DFT results

V5C2(13-1) (space group No. 12) was studied in r2SCAN, where its surface energy equals 3.00 J/m².

The (110) surface of CaCdO2 (space group P4/mmm) was studied in r2SCAN, where its surface energy equals 0.76 J/m².

Within r2SCAN, the (100) surface of Fe2TiGa (space group Fm-3m) is found to have a surface energy of 1.93 J/m².

Ta2Be3Zn(11-20) (space group No. 194) was studied in r2SCAN+rVV10, where its surface energy equals 2.88 J/m².

Within r2SCAN+rVV10, Hf2Sn(010) (space group No. 62) is found to have a surface energy of 1.89 J/m².

Within r2SCAN, Hf6CN2(0001) (space group No. 162) is found to have a surface energy of 2.18 J/m².

Ta2Ga(310) (space group No. 140) was studied in r2SCAN, where its surface energy equals 2.71 J/m².

Within r2SCAN, CrMnB3(131) (space group No. 63) is found to have a surface energy of 2.28 J/m².